Calculated properties

According to r2SCAN+rVV10, BaLaAgS3 (Pnma, orthorhombic) (temp. 300 K) has a cubic anharmonicity of the forces at classical thermal amplitudes as a percentage of the harmonic term of 21, a percentage contribution of four-phonon processes to the scattering of heat-carrying phonons of 10 and a 100 × κ_C/(κ_P + κ_C) of 8.

According to r2SCAN, xenotime-type lutetium orthophosphate (temp. 600 K) has a cubic anharmonicity of the forces at classical thermal amplitudes as a percentage of the harmonic term of 18, a percentage contribution of four-phonon processes to the scattering of heat-carrying phonons of 9 and a 100 × κ_C/(κ_P + κ_C) of 6.

At the r2SCAN level, ZnInON (Pmc21, orthorhombic) (temp. 600 K) shows a cubic anharmonicity of the forces at classical thermal amplitudes as a percentage of the harmonic term of 28, a percentage contribution of four-phonon processes to the scattering of heat-carrying phonons of 15 and a 100 × κ_C/(κ_P + κ_C) of 2.

At the r2SCAN+U level, Co2(AsO4)Cl (P21/m, monoclinic) (temp. 600 K) shows a cubic anharmonicity of the forces at classical thermal amplitudes as a percentage of the harmonic term of 24, a percentage contribution of four-phonon processes to the scattering of heat-carrying phonons of 20 and a 100 × κ_C/(κ_P + κ_C) of 22.

According to r2SCAN+U, Cu2NiO3 (Pmmn, orthorhombic) (temp. 600 K) has a cubic anharmonicity of the forces at classical thermal amplitudes as a percentage of the harmonic term of 28, a percentage contribution of four-phonon processes to the scattering of heat-carrying phonons of 12 and a 100 × κ_C/(κ_P + κ_C) of 6.

At the r2SCAN level, copper gallium selenide (P3m1, trigonal) (temp. 300 K) shows a cubic anharmonicity of the forces at classical thermal amplitudes as a percentage of the harmonic term of 23, a percentage contribution of four-phonon processes to the scattering of heat-carrying phonons of 15 and a 100 × κ_C/(κ_P + κ_C) of 1.

At the r2SCAN level, GeRuTe (P21/c) (at 300 K) shows a cubic anharmonicity of the forces at classical thermal amplitudes as a percentage of the harmonic term of 13, a percentage contribution of four-phonon processes to the scattering of heat-carrying phonons of 3 and a 100 × κ_C/(κ_P + κ_C) of 1.

At the r2SCAN level, Gd2CF2 (P-3m1) (at 600 K) shows a cubic anharmonicity of the forces at classical thermal amplitudes as a percentage of the harmonic term of 23, a percentage contribution of four-phonon processes to the scattering of heat-carrying phonons of 12 and a 100 × κ_C/(κ_P + κ_C) of 11.

According to r2SCAN, Cu2BeSnS4 (I-42m, tetragonal) (temp. 300 K) has a cubic anharmonicity of the forces at classical thermal amplitudes as a percentage of the harmonic term of 20, a percentage contribution of four-phonon processes to the scattering of heat-carrying phonons of 12 and a 100 × κ_C/(κ_P + κ_C) of 2.

At the r2SCAN level, V2O2(CN2) (P-3m1) (at 600 K) shows a cubic anharmonicity of the forces at classical thermal amplitudes as a percentage of the harmonic term of 21, a percentage contribution of four-phonon processes to the scattering of heat-carrying phonons of 22 and a 100 × κ_C/(κ_P + κ_C) of 10.

According to r2SCAN, Ba2Mg3F10 (C2/m) (at 300 K) has a cubic anharmonicity of the forces at classical thermal amplitudes as a percentage of the harmonic term of 19, a percentage contribution of four-phonon processes to the scattering of heat-carrying phonons of 19 and a 100 × κ_C/(κ_P + κ_C) of 41.

According to r2SCAN+U, Mg5NiO6 (C2/m, monoclinic) (temp. 300 K) has a cubic anharmonicity of the forces at classical thermal amplitudes as a percentage of the harmonic term of 13 and a percentage contribution of four-phonon processes to the scattering of heat-carrying phonons of 6.

At the r2SCAN level, ZnGa2Se2S2 (C2, monoclinic) (temp. 300 K) shows a cubic anharmonicity of the forces at classical thermal amplitudes as a percentage of the harmonic term of 17, a percentage contribution of four-phonon processes to the scattering of heat-carrying phonons of 7 and a 100 × κ_C/(κ_P + κ_C) of 1.

According to r2SCAN, PrB2O4Cl (P-1) (at 600 K) has a cubic anharmonicity of the forces at classical thermal amplitudes as a percentage of the harmonic term of 18, a percentage contribution of four-phonon processes to the scattering of heat-carrying phonons of 20 and a 100 × κ_C/(κ_P + κ_C) of 17.

According to r2SCAN, La2ReO5 (I4/m, tetragonal) (temp. 300 K) has a cubic anharmonicity of the forces at classical thermal amplitudes as a percentage of the harmonic term of 15, a percentage contribution of four-phonon processes to the scattering of heat-carrying phonons of 4 and a 100 × κ_C/(κ_P + κ_C) of 7.

According to r2SCAN, TlPt2S3 (P-3m1) (at 600 K) has a cubic anharmonicity of the forces at classical thermal amplitudes as a percentage of the harmonic term of 22, a percentage contribution of four-phonon processes to the scattering of heat-carrying phonons of 20 and a 100 × κ_C/(κ_P + κ_C) of 15.